An O atom (bonded to 1 In and 2 Ga at 1.84 to 2.13 Å) in amorphous InGaZnO4 with a low mass density of 5.24 g cm⁻³ (defect-free, quenched sample 3) was studied in LAK on r2SCAN geometries (remark: such values missed their lab check; a learned potential made the glass), where its ¹⁷O NMR quadrupolar coupling parameter C_Q equals 4.49 MHz.